{"compound": "InHf3F15", "space_group": "R-3c", "method": "r²SCAN", "energy separation between the two highest valence bands [eV]": 0.00}
{"compound": "SrAu11Ga", "space_group": "C2/m", "method": "r²SCAN", "color coordinate L*": 84, "a*": 2, "CIELAB b*": 14, "chroma C*": 14}
{"compound": "alpha-HoSF", "method": "r²SCAN", "number of electrons in occupied 5d states per Ho atom": 1.5, "DOS-weighted average of E − E_VBM over occupied Ho 5d states [eV]": -4.04, "number of electrons in occupied 3p states per S atom": 4.7, "DOS-weighted average of E − E_VBM over occupied S 3p states [eV]": -1.91, "number of electrons in occupied 2p states per F atom": 5.6, "DOS-weighted average of E − E_VBM over occupied F 2p states [eV]": -6.05}
{"compound": "Mg6Rh2Pt", "space_group": "P42/mnm", "method": "r²SCAN", "N(EF) including spin-orbit coupling [per eV per atom]": 0.46, "atomisation energy per atom including spin-orbit effects [eV per atom]": 3.34}
{"compound": "Y3PdN", "space_group": "Cmcm", "method": "r²SCAN", "incompressibility [GPa]": 93}
{"compound": "Ca2Pd5Bi", "space_group": "I4mm", "method": "r²SCAN", "volume-specific absorption cross-section σ_abs/V of a small sphere in H₂O (400–700 nm) [μm²/μm³]": 19, "volume-specific absorption cross-section σ_abs/V of a small sphere in H₂O (700–1350 nm) [μm²/μm³]": 5.4}
{"compound": "LiBrO4·3H2O", "space_group": "P63mc", "method": "r2SCAN+rVV10", "ΔE_hull [meV per atom]": 93, "energy of cohesion [eV per atom]": 3.29, "ρ [g/cm3]": 2.48}
{"compound": "Sr2Rh3AgSn4", "space_group": "P-4m2", "method": "r²SCAN", "average atomic basin volume of strontium from Bader analysis [Å³]": 19.3, "average atomic basin volume of rhodium from Bader analysis [Å³]": 24.7, "average atomic basin volume of silver from Bader analysis [Å³]": 22.2, "average atomic basin volume of tin from Bader analysis [Å³]": 23.7}
{"compound": "V2(PO4)(P2O7)", "space_group": "P-1", "method": "r2SCAN+U", "⟨q_Bader⟩(V) [e]": 2.19, "⟨q_Bader⟩(P) [e]": 3.90, "⟨q_Bader⟩(O) [e]": -1.46}
{"compound": "Nb2MnRh3", "space_group": "Cmmm", "method": "r²SCAN", "interband ε2 at 3 eV": 26, "interband ε2 at 5 eV": 11}
{"compound": "Ba5Cr3O13", "space_group": "P21", "method": "r2SCAN+U", "ΔE_hull [meV per atom]": 5, "ρ [g/cm3]": 4.71}
{"compound": "Ca3GaN3", "space_group": "Cmce", "method": "r²SCAN", "average electron effective mass [mₑ]": 1.10}